formula	space group	case	method	remark	result
amorphous In-Ga-Zn oxide (In:Ga:Zn = 2:3:1)	-	O atom (bonded to 2 In and 1 Ga; 2.31 Å from the defect) at an O vacancy with one H 2.5 Å away (charge -1; as H on metal; the missing O was bonded to 2 In, 1 Ga and 1 Zn; the metals nearest to the vacant site are In at 1.6 Å, Ga at 1.7 Å, Zn at 2.3 Å, In at 2.6 Å and In at 3.5 Å)	LAK on r2SCAN geometries	such values missed their lab check; a learned potential made the glass; metals trap two of the electrons, and in HSE06 such forms are almost never as stable as charge +1	oxygen-17 quadrupolar coupling C_Q 4.72 MHz
elementary step NiCl2* + * → NiCl* + Cl* on Ni2Al3(10-11) with Al termination	-	-	rev-vdW-DF2	it probably has a faster way to split	stretched Ni-Cl bond length in the TS geometry (bond breaking) 2.96 angstrom; transition-state imaginary-mode wavenumber with immobile slab atoms, sign dropped 67 cm-1; net atomic Bader charges summed over the adsorbate in the transition state -2.99 e; zero-point vibrational energy correction to the forward reaction barrier -0.01 eV
SiO2(101) (α-cristobalite, 4.9 single silanols/nm²)	-	band of the O-H stretch of OH bonded to Si and Sn (one mode per cell) at the reacting site before the step Sn-O-H* + HfCl4 → Sn-O-HfCl3* + HCl (earlier: SnCl4 binds at O-H and loses Cl as HCl, then H2O replaces the grafted group's Cl with OH, releasing HCl (three times)), lateral cell size 1.6 nm²	r2SCAN+rVV10	-	d_avg of the bonds involved in the stretching mode 0.969 angstrom; Cartesian interatomic force constant along the bond 46.6 eV/Å²
amorphous Ga-Zn oxide (Ga:Zn = 5:1)	-	O atom (bonded to 3 Ga; 1.65 Å from the defect) at interstitial H (charge -1; as a hydroxyl; nearest metals Ga at 2.3 Å, Ga at 2.5 Å, Ga at 2.6 Å, Zn at 2.7 Å and Ga at 2.9 Å)	HSE06 on r2SCAN geometries	such values missed their lab check; a learned potential made the glass; metals trap two of the electrons	oxygen-17 quadrupolar coupling C_Q 4.16 MHz
[Mn(H2O)6]³⁺ + C2H4O7P2⁴⁻ ⇌ [Mn(C2H5O7P2)(OH)(H2O)3]⁻ + 2 H2O (aq)	-	ligand, in any protonation state: 1-hydroxyethane-1,1-diphosphonate	r2SCAN-D4/SMD//B3LYP-D4 with no outer waters	the same calculation in ωB97M-V/SMD missed its lab check; the method's mean absolute error on like measurements is 10.1 log units	lg K for complex formation at 25 °C 62.3
amorphous indium-zinc oxide (1:2 In:Zn)	-	O atom (bonded to 3 In and 1 Zn; to 3 In and 2 Zn without the defect; 3.27 Å from the defect) at interstitial H (charge -1; as H on metal; nearest metals Zn at 1.7 Å, In at 2.0 Å, Zn at 2.7 Å, In at 2.8 Å and Zn at 2.9 Å)	r2SCAN	such values missed their lab check; a learned potential made the glass; usually not the lowest form at this charge; includes a lasting rearrangement of the glass	oxygen-17 quadrupolar coupling C_Q 2.35 MHz; electric field gradient asymmetry parameter 0.20
hydrogen-covered InN(000-1)	-	reaction H* + H* → H2(g) (recombinative desorption) at two neighbouring top atoms (N-H and N-H), θ(H) = 3/4, in-plane cell area 1.30 nm²	r2SCAN+rVV10	this method missed its lab check on barriers; a spin crossing wasn't calculated	ΔE‡ 4.86 eV
transition state of the gas-phase protolysis NiCp(NO) + HCl → NiCl(NO) + CpH	-	on the singlet potential energy surface	ωB97X-D3(BJ)	spin-contaminated	interatomic distance R(Ni-C) of the cleaving bond 2.12 angstrom; MBO of the breaking Ni–C bond 1.09; interatomic distance R(H-Cl) of the cleaving bond 1.34 angstrom; MBO of the breaking H–Cl bond 0.79; Ni···Cl separation in the nascent bond 2.47 angstrom; Mayer bond order of the forming Ni-Cl bond 0.33
reaction W(CO)6(g) + chd(g) → W(s) + C6H6(g) + 1/2 CHCCHCHCCH(g) + 3 CO2(g)	-	chd: 1,3-cyclohexadiene	ωB97M(2) with measured sublimation enthalpies	the same calculation in ωB97M-V missed its lab check	ΔrH(298 K) 0.55 eV
interstitial B near the interface of SiO2 on Si3N4	-	1.1 Å into the amorphous Si3N4 from interface 2, bonded to 1 N + 2 O at charge +3, bonded to 1 N + 1 O + 1 Si at charge -1	HSE06	one site in one model; this method missed its lab check	Fermi-contact term A_iso for Si-29, atom of highest spin density, q = 0 -41.6 MHz
Ga2O3 (amorphous)	-	reaction Ga-O + HF → Ga-F + H-O of one molecule with one Ga-O bond, one typical bond, r = 2.01 Å, θ(Ga–O–Ga) = 107°/131° to it, nearest neighbors of attacked Ga: 6 O, of leaving O: 3 Ga	r2SCAN+rVV10	a learned potential made the glass; the molecule falls apart with no barrier; the attacked bond doesn't fully break	theoretical cell bandgap at the Γ point after the reaction 2.39 eV
In-Ga-Zn oxide (amorphous, 2:1:2 metal atomic ratio)	-	O atom (neighbours Ga at 1.89 Å (which has 4 O), Zn at 1.97 Å (4 O), Zn at 2.01 Å (4 O), In at 2.25 Å (6 O); 3.89 Å from the defect) at an O vacancy (charge +2; the missing O was bonded to 1 In, 1 Ga and 1 Zn; nearest metals Zn at 2.7 Å, Zn at 2.7 Å, Ga at 2.8 Å, In at 3.1 Å and Ga at 3.6 Å)	r2SCAN with a full core hole	such values missed their lab check; a learned potential made the glass; includes a lasting rearrangement of the glass	O K-edge absorption onset shift relative to the same atom without the defect 1.02 eV; ΔE_centroid (O K-edge XAS, relative to the same atom without the defect) 0.12 eV
vacancy-compensated Lu-doped HfO2 (monoclinic, P21/c) with 6.25% Lu on cation sites and 1.56% vacancies on O sites	-	Hf30Lu2O63 SQS supercell, one configuration, matched to the polar phase's (001) plane at +2% biaxial strain, own lowest-energy orientation	r2SCAN	not checked against measurements	pseudocubic lattice parameter, shortest axis 5.141 angstrom; intermediate axis length of the pseudocubic unit cell 5.143 angstrom; longest pseudocubic lattice parameter 5.360 angstrom
In-Ga-Zn oxide (amorphous, 3:2:1 metal atomic ratio)	-	O atom (neighbours Ga at 1.84 Å (which has 4 O), Ga at 2.00 Å (5 O), Zn at 2.05 Å (4 O), Zn at 2.18 Å (5 O)), non-defective cell, melt-quench realization 7, spectrum broadened by 1 eV, photon energies calibrated using the experimental ZnO peak	LAK with a full core hole on r2SCAN geometries	such values missed their lab check; a learned potential made the glass	oxygen K-edge XAS onset (0.25 Mb cross-section threshold) 532.38 eV; center of mass of the O K-edge XAS spectrum between 528 and 548 eV 538.74 eV; O K-edge NEXAFS peak position (1st of 2) 535.3 eV; hν at the 2nd of 2 O K-edge absorption maxima 538.3 eV
edge Si-H bond cleavage of Si(OH)-H by NH2O⁻ in water, on a ten-atom Si cage terminated with H like a (100) face (silicon cluster model)	-	plus 3 explicit H2O, etchant conc. 1 M, proceeding associatively	r2SCAN-D4/SMD//B3LYP-D4	this method missed its lab check; the change with temperature is unreliable	lg(k/s⁻¹) per bond from Eyring theory at 80 °C and c(etchant) = 1 mol/L 5.7
otherwise H-covered Si(110)	-	reaction Ga(CH3)2* + H* → GaCH3* + CH4(g) (elimination from an adsorbed fragment; the group's CH3 leaves with the other site's H) at two bonded surface atoms (Ge-Ga(CH3)2 and Ge-H), 1.25 nm² cell	HSE06-D3(BJ)//r2SCAN+rVV10	not checked against measurements	energy of reaction including desorption of the gaseous product 0.76 eV; ΔE_rxn to the separated products at the best site found 0.68 eV; reaction energy with the products still adsorbed 0.58 eV; desorption energy E_des of the gaseous product 0.18 eV
wurtzite aluminum nitride	-	complex formed by S at the N position and Li at the Al position, charge 0, spin 1/2, about Cs symmetry, nucleus: Li with 3 N at 1.88 to 2.21 Å and 1 S at 2.17 Å, part of the defect, 2.21 Å from the atom with the most spin	HSE06	-	smallest-magnitude principal value of the ⁷Li hyperfine tensor 3.85 MHz; ⁷Li A-tensor eigenvalue with the second-largest absolute value -6.07 MHz; A(⁷Li) principal value (largest in magnitude) -6.33 MHz
amorphous indium-gallium oxide (1:1 In:Ga)	-	In atom (bonded to 6 O; 3.68 Å from the defect) at an O vacancy with one H 4.3 Å away (charge -1; as H on metal; the missing O was bonded to 1 In and 2 Ga; the metals nearest to the vacant site are Ga at 1.6 Å, Ga at 1.7 Å, In at 1.8 Å, Ga at 2.7 Å and Ga at 4.2 Å)	r2SCAN	not checked against measurements; a learned potential made the glass; metals trap two of the electrons, and in HSE06 such forms are almost never as stable as charge +1; without the cell's charged background, about 0.2 eV higher per unit of positive charge; with the core hole its sign may differ	In 1s binding energy shift in the initial-state approximation, relative to the In mean in the pristine film -0.10 eV; change in the atom's initial-state In 1s binding energy on introducing the defect -0.08 eV
CH3C(CH)O* → CH2C(CH)O* + H*, Al/Cu-terminated η2-CuAl(001), axes b < c < a	-	-	RPBE//rev-vdW-DF2	-	ETS − EIS, with the adsorbed reactant as initial state 1.59 eV
diffusion of S along the Σ11 (113)[1-10] symmetric tilt GB in fcc Ir	-	-	PBEsol	the same calculation in r2SCAN missed its lab check	diffusion activation energy along [1-10], including any defect formation 2.77 eV; diffusion activation energy along [33-2], including any defect formation 3.37 eV; activation energy difference relative to bulk diffusion, along the easiest direction -0.25 eV; Ea,gb(min) − Ea,bulk + ΔE_seg -1.13 eV
the reaction Si3H8* → SiH3SiHSiH3* + H* on Ru/Si-terminated CsCl-type RuSi(110) precovered with 6.2 CO per nm²	-	0.97 nm² cell	optB88-vdW//rev-vdW-DF2	the same calculation in rev-vdW-DF2 missed its lab check on clean surfaces' barriers; an adsorbed state may be short-lived; the barrier may be too high, as the path starts above the reactants' lowest state	reverse Ea relative to isolated adsorbed products 0.96 eV
AlAs	F-43m	in shear on (001) along [110], other stresses relaxed	r2SCAN	-	ΔV/V0 at shear strain γ = 1.4% 0.0 %; ΔV/V0 at shear strain γ = 3.5% 0.0 %; ΔV/V0 at shear strain γ = 7% 0.0 %; ΔV/V0 at shear strain γ = 10.5% 0.0 %; ΔV/V0 at shear strain γ = 14% 0.0 %; ΔV/V0 at shear strain γ = 17.5% -0.1 %
third transition state in the aqueous cleavage of the Ge-N bond of Ge(OH)3-NHGeH3 (a cluster model of germanium oxynitride) by H2O2 (keeping its O-O bond)	-	3 further explicit waters, etchant at 1 mol/L, associative path; at this point: Ge-O breaks	B3LYP-D4/C-PCM	-	Ge–N distance to the leaving group 2.000 angstrom; magnitude of the imaginary wavenumber 72 cm-1
galena (lead sulfide)	-	Gd at the Pb position, under the most favourable growth conditions for the dopant, Δμ_Gd = -4.04 eV and Δμ_Pb = 0 eV relative to the elemental phases	r2SCAN+rVV10 with HSE06 band edges + a hydrogenic model with r2SCAN's band mass	the guest's 4f shell is frozen; not checked against measurements	ΔEf(q = 0) with the Fermi energy at the VBM 0.22 eV
In-Ga-Zn oxide (amorphous, 3:1:1 metal atomic ratio)	-	H atom (neighbours Ga at 1.55 Å (which has 4 O), Ga at 2.14 Å (4 O); nearest O at 2.52 and 2.52 Å; H at 2.26 Å) at an O vacancy holding two H (charge 0; as two H on metals; the missing O was bonded to 1 In and 2 Ga; nearest metals Ga at 2.0 Å, Ga at 2.2 Å, In at 2.7 Å, In at 3.4 Å and In at 3.6 Å)	HSE06 on r2SCAN geometries	such values missed their lab check, which had only other elements; a learned potential made the glass	²H NMR quadrupolar coupling parameter C_Q 0.088 MHz; electric field gradient asymmetry parameter 0.12
V_O+H near the 4H-SiC(0001)/Al2O3 interface	-	0.8 Å into the amorphous Al2O3 from interface 1, the Si face (0001) of 4H-SiC against Al2O3	HSE06	one site in one model; one charge is only metastable; the glass itself may hold the carrier; this method missed its lab check	(+1/0) charge transition level above the VBM of 4H-SiC 3.38 eV
the gas-phase dissociation LaEt2(NH2) → LaEt2 + NH2	-	-	ωB97M-V//ωB97X-D3(BJ)	not checked against measurements	energy required to break the bond at T = 0 K 4.18 eV
V_O + F near the interface of a-Al2O3 on a-SiO2	-	in the amorphous Al2O3, 5.2 Å away from interface 1	TASK	one site in one model; a metastable level in HSE06; the same calculation in HSE06 missed its lab check	trap energy ET − EV for the 0/-1 transition, with respect to the a-Al2O3 valence band 4.21 eV
GeS2 (amorphous)	-	reaction S-S + CH3OH → S-OCH3 + H-S of one molecule with one S-S bond, at one 2.06 Å bond picked for a low product, with the attacked S bonded to 1 S and 1 Ge, and the leaving S to 1 S and 1 Ge at an angle of 95° to the bond, at the transition state	r2SCAN+rVV10	a learned potential made the glass; the highest of 2 saddles	Bader charge on the attacked S atom -0.12 e; q_Bader(leaving S) -0.10 e; QTAIM charge of the molecule's O atom -1.06 e; q_Bader(transferred H) 0.23 e
near-interface interstitial H atom in the Al2O3-on-In0.5Ga0.5As(110) stack	-	0.1 Å into the amorphous Al2O3 from interface 2, the lower (110) face of In0.5Ga0.5As against Al2O3, bonded to 1 As at charge +1, bonded to 1 As at charge -1	HISS	one site in one model; one charge is only metastable; the same calculation in HSE06 missed its lab check	(+1/0) charge transition level above the VBM of In0.5Ga0.5As 1.61 eV
amorphous Al2O3 with an OH coverage of 7.2 nm⁻²	-	etch step *Al + *OH + HF(g) → *Al-F + H2O(g) (HF turning OH into H2O), lateral cell area of 1.11 nm²	HSE06-D3(BJ)//r2SCAN+rVV10	not checked against measurements; one patch of a glass that a learned potential made; other bonds change too; the surface is metastable, as it has a lower form	binding energy of the reactant on the surface before reaction (negative if bound) -0.95 eV; reaction energy from the separated reactants to the separated products -0.05 eV; reaction energy from the separated reactants to the adsorbed products, before desorption -0.73 eV
shorted capacitor of polar (Pca21) Hf0.5Zr0.5O2 (001) on Ti-ended TiN(111) and under Pd(111)	-	8 cation planes thick, ordered alloy, rock-salt TiN and fcc Pd strained to fit the film, abrupt single-domain model, polarization counted from cubic fluorite, at the bottom electrode	TASK on r2SCAN+rVV10 geometries	the same calculation in r2SCAN+rVV10 missed its lab check; the top electrode is strained by up to 5.4%; includes any change in the interface's bonding	Φn(P away from electrode) − Φn(P toward electrode) 0.92 eV